First-principles data

the second transition state in the aqueous cleavage of the Mo-O bond of MoO2(OH)-OMoO2OH (a cluster model of MoO3) by HF, no further explicit waters, etchant at 1 mol/L, a path on which the metal first binds the new group; at this point: Mo-O breaks
functional: B3LYP-D4/C-PCM
Mo(central)–O(leaving) bond length: 3.378 Å
unsigned wavenumber of the imaginary mode: 86 cm^-1